First-principles data

CaSr3S4 (space group P4/mmm) by PBEsol → static dielectric constant 12.4
RbKBr$_{2}$F$_{2}$ (space group Cmcm, no. 63) by PBEsol → volume 25.0 Å³ per atom
LuWO$_{4}$ (space group Cmmm, no. 65) by PET-OMat-S (machine-learned potential) → bulk modulus 187 GPa
rock salt calcium telluride (space group Fm$\bar{3}$m, no. 225) by r2SCAN → highest zone-centre vibration of the computed cell 167.3 cm⁻¹